Crystal; Case; Functional; Remark; Energy relative to the wurtzite phase [meV per formula unit]
Zn-V codoped zincblende AlN with 8.33% and 4.17% of the cations replaced, respectively; stress-free, one quasi-random Al42Zn4V2N48 cell; HSE06 on r²SCAN+rVV10 geometries; not checked against measurements; 85.8
yttrium-doped AlN, rocksalt phase, doping level 50% of cation sites; stress-free, one quasi-random Al24Y24N48 cell; r²SCAN+rVV10; this method missed its lab check; 203.9
layered hexagonal (held flat) Al0.75Sc0.25N with Lu on 4.17% of the cation sites; stress-free, one quasi-random Al34Sc12Lu2N48 cell; r²SCAN; not checked against measurements; 129.4
layered hexagonal GaN, held flat, with Ge substituted on 12.5% of cation sites and 4.17% of cation sites left vacant for charge compensation; stress-free, one quasi-random Ga40Ge6N48 cell; r²SCAN+rVV10; not checked against measurements; 424.1
Ca-Si codoped zincblende AlN with 16.7% and 16.7% of the cations replaced, respectively; stress-free, one quasi-random Al32Ca8Si8N48 cell; HSE06 on r²SCAN+rVV10 geometries; not checked against measurements; 66.4
lanthanum-doped Al0.67Sc0.33N, rocksalt phase, doping level 4.17% of cation sites; stress-free, one quasi-random Al30Sc16La2N48 cell; HSE06 on r²SCAN+rVV10 geometries; the same calculation in r2SCAN+rVV10 missed its lab check; 226.2
magnesium-doped ZnO, rocksalt phase, doping level 50% of cation sites; stress-free, one quasi-random Zn24Mg24O48 cell; HSE06 on r²SCAN+rVV10 geometries; the same calculation in r2SCAN+rVV10 missed its lab check; 33.8
GaN:Zn,Ta (33.3 and 16.7 cat%, respectively), layered hexagonal structure with the layers fixed flat; stress-free, one quasi-random Ga24Zn16Ta8N48 cell; LDA; not checked against measurements; 200.9
cubic zinc-blende GaN with 2.08% of the cations substituted by B; stress-free, one quasi-random Ga47BN48 cell; PBEsol; not checked against measurements; 10.1
GaN:Mg,Hf (25 and 25 cat%, respectively), layered hexagonal structure with the layers fixed flat; stress-free, one quasi-random Ga24Mg12Hf12N48 cell; HSE06 on r²SCAN+rVV10 geometries; not checked against measurements; 121.4
layered hexagonal (held flat) GaN with Zn on 4.17% of the cation sites and Ti on 4.17% of the cation sites; stress-free, one quasi-random Ga44Zn2Ti2N48 cell; HSE06 on r²SCAN+rVV10 geometries; not checked against measurements; 437.9
lutetium-doped Al0.83Sc0.17N, rocksalt phase, doping level 4.17% of cation sites; stress-free, one quasi-random Al38Sc8Lu2N48 cell; r²SCAN; the same calculation in r2SCAN+rVV10 missed its lab check; 268.6
rock salt AlN with Mg on 4.17% of the cation sites and Hf on 4.17% of the cation sites; stress-free, one quasi-random Al44Mg2Hf2N48 cell; LDA; the same calculation in r2SCAN+rVV10 missed its lab check; 163.2
Zn+Zr co-substituted rocksalt AlN (cation-site fractions: 25% Zn, 25% Zr); stress-free, one quasi-random Al24Zn12Zr12N48 cell; r²SCAN+rVV10; this method missed its lab check; 212.8
Zn-Si codoped zincblende GaN with 4.17% and 4.17% of the cations replaced, respectively; stress-free, one quasi-random Ga44Zn2Si2N48 cell; PBEsol; not checked against measurements; 15.7
Zn+Nb co-substituted rocksalt GaN (cation-site fractions: 33.3% Zn, 16.7% Nb); stress-free, one quasi-random Ga24Zn16Nb8N48 cell; PBEsol; the same calculation in r2SCAN+rVV10 missed its lab check; 462.2
cubic zinc-blende Al0.83Sc0.17N with 12.5% of the cations substituted by Y; stress-free, one quasi-random Al34Sc8Y6N48 cell; HSE06 on r²SCAN+rVV10 geometries; not checked against measurements; 107.6
cubic zinc-blende GaN with 4.17% of the cations substituted by Yb; stress-free, one quasi-random Ga46Yb2N48 cell; LDA; not checked against measurements; 16.1
layered hexagonal (held flat) Al0.75Sc0.25N with Be on 4.17% of the cation sites and O on 4.17% of the anion sites; stress-free, one quasi-random Al34Sc12Be2N46O2 cell; r²SCAN; not checked against measurements; 132.8
rock salt Ga0.75Sc0.25N with Al on 8.33% of the cation sites; stress-free, one quasi-random Ga32Sc12Al4N48 cell; r²SCAN+rVV10; this method missed its lab check; 442.3
cubic zinc-blende GaN with 8.33% of the cations substituted by Yb; stress-free, one quasi-random Ga44Yb4N48 cell; PBEsol; not checked against measurements; 21.5
Y-doped layered hexagonal Al0.67Sc0.33N (16.7% of cation sites, layers held flat); stress-free, one quasi-random Al24Sc16Y8N48 cell; r²SCAN; not checked against measurements; 97.7
Mg-Hf codoped zincblende AlN with 16.7% and 16.7% of the cations replaced, respectively; stress-free, one quasi-random Al32Mg8Hf8N48 cell; PBEsol; not checked against measurements; 53.9
zinc blende Ga0.75Sc0.25N with compensating vacancies on 4.17% of the cation sites and compensating vacancies on 4.17% of the N sites; stress-free, one quasi-random Ga34Sc12N46 cell; PBEsol; not checked against measurements; 76.8
rock salt AlN with Mg on 12.5% of the cation sites and Ti on 12.5% of the cation sites; stress-free, one quasi-random Al36Mg6Ti6N48 cell; LDA; the same calculation in r2SCAN+rVV10 missed its lab check; 33.0
cubic zinc-blende Al0.75Sc0.25N with Hf substituted on 12.5% of the cation sites and 4.17% of the cation sites left vacant for charge compensation; stress-free, one quasi-random Al28Sc12Hf6N48 cell; PBEsol; not checked against measurements; 151.2
cubic zinc-blende AlN with 4.17% of the cations substituted by Y; stress-free, one quasi-random Al46Y2N48 cell; PBEsol; not checked against measurements; 51.9
cubic zinc-blende AlN with 50% of the cations substituted by Lu; stress-free, one quasi-random Al24Lu24N48 cell; HSE06 on r²SCAN+rVV10 geometries; not checked against measurements; 151.8
AlN:Mg,Sn (4.17 and 4.17 cat%, respectively), layered hexagonal structure with the layers fixed flat; stress-free, one quasi-random Al44Mg2Sn2N48 cell; LDA; not checked against measurements; 189.7
Mg-Si codoped zincblende AlN with 25% and 25% of the cations replaced, respectively; stress-free, one quasi-random Al24Mg12Si12N48 cell; r²SCAN; not checked against measurements; 53.3
zinc blende GaN with Mg on 8.33% of the cation sites and O on 8.33% of the anion sites; stress-free, one quasi-random Ga44Mg4N44O4 cell; LDA; not checked against measurements; 5.2
layered hexagonal (held flat) Al0.67Sc0.33N with Mg on 2.08% of the cation sites and Ti on 2.08% of the cation sites; stress-free, one quasi-random Al30Sc16TiMgN48 cell; r²SCAN; not checked against measurements; 69.1